compound & case & theory & remark & result \\
\hline
BCl$_3$ adsorbed on the clean Ni(100) surface & coverage 1.04 per nm², intact & vdW-DF2 & the same calculation in r2SCAN+rVV10 missed its lab check; at best metastable, as a reacted form is lower in r2SCAN+rVV10 & adsorption energy (negative if bound) -0.51 eV \\
Mo((CH3)3CN)2Cl2 adsorbed on Mo(110) precovered with 14.3 Zn per nm² & 1.75 nm² cell & r2SCAN+rVV10//rev-vdW-DF2 & the same calculation in rev-vdW-DF2 missed its lab check on clean surfaces; an adsorbed state may be short-lived & adsorption energy (negative if bound) -1.98 eV \\
CHF$_3$ on an isolated monolayer of WS$_2$ & coverage 0.72 per nm², intact & RPBE-D3//r2SCAN+rVV10 & not checked against measurements & adsorption energy (negative if bound) -0.16 eV \\
Al(CH3CH(CH2)CH3)3 adsorbed on Al-terminated RuAl(100) precovered with 1.9 acac per nm² & 1.61 nm² cell, acac: acetylacetonate & r2SCAN+rVV10//rev-vdW-DF2 & the same calculation in rev-vdW-DF2 missed its lab check on clean surfaces & adsorption energy (negative if bound) -1.74 eV \\
bare 4H-SiC(11-20) with adsorbed CF$_2$ & coverage 0.93 per nm², intact & ωB97M-V//r2SCAN+rVV10 & the same calculation in r2SCAN+rVV10 missed its lab check; at best metastable, as a reacted form is lower in r2SCAN+rVV10 & adsorption energy (negative if bound) -2.90 eV \\
SiCl$_4$ adsorbed on Si-terminated tetragonal WSi$_2$(112) precovered with 4.8 CH$_3$ per nm² & 1.24 nm² cell & RPBE//rev-vdW-DF2 & the same calculation in rev-vdW-DF2 missed its lab check on clean surfaces & adsorption energy (negative if bound) 0.14 eV; change in adsorption energy from the clean surface (positive if weaker) -0.09 eV \\
Al(CH3)3 adsorbed on Al-terminated Al3Ti(110) precovered with 17.9 Ti per nm² & 1.4 nm² cell & r2SCAN+rVV10//rev-vdW-DF2 & the same calculation in rev-vdW-DF2 missed its lab check on clean surfaces; the surface itself rearranges; the program warned about an electronic state; an adsorbed state may be short-lived; it may split as it lands & adsorption energy (negative if bound) -3.64 eV \\
CoCp2 adsorbed on bare AlN(10-10) & coverage 1.08 per nm², intact & HSE06-D3//r2SCAN+rVV10 & not checked against measurements; partly dissociated, with a bond stretched by over 18%; at best metastable, as a reacted form is lower in r2SCAN+rVV10 & adsorption energy (negative if bound) -2.40 eV \\
CO adsorbed on H-terminated Ge(111), with one H on each top Ge atom & coverage 0.80 per nm², intact & RPBE-D3//r2SCAN+rVV10 & not checked against measurements & adsorption energy (negative if bound) -0.09 eV \\
SiH$_3$N(CH$_3$)$_2$/PtSi(011) (b < a < c setting, Si-terminated) with 5.1 F/nm² preadsorbed & 1.58 nm² cell & optB88-vdW//rev-vdW-DF2 & the same calculation in rev-vdW-DF2 missed its lab check on clean surfaces & adsorption energy (negative if bound) -0.78 eV; change in adsorption energy from the clean surface (positive if weaker) 0.65 eV \\
Ru(CO)$_4$ on Ru(0001) with 10.1 preadsorbed O atoms per nm² & 1.59 nm² cell & r2SCAN+rVV10//rev-vdW-DF2 & the same calculation in rev-vdW-DF2 missed its lab check on clean surfaces; a ligand is bound by another atom than usual & adsorption energy (negative if bound) -3.42 eV \\
CoCl$_2$/CoAl(110) adsorption system (Al/Co-terminated, 14.3 Al/nm² preadsorbed) & 0.91 nm² cell & rev-vdW-DF2 & this method missed its lab check on clean surfaces; an adsorbed state may be short-lived; it may split as it lands & adsorption energy (negative if bound) -4.58 eV \\